{"compound": "Th8Zn5Ga3Si10(001) surface", "space_group": "Amm2, no. 38", "method": "r2SCAN meta-GGA", "remark": "on the first side of (001), next to Si and Th", "ΔE‡_diss(H2*, r²SCAN) [eV]": 0.36, "ΔE‡_diss from H2(g) (r²SCAN) [eV]": 0.23, "r2SCAN dissociative adsorption energy of H2 (adjacent fragments) [eV]": 0.07, "H2 dissociation TS energy (r2SCAN) [eV]": 0.23}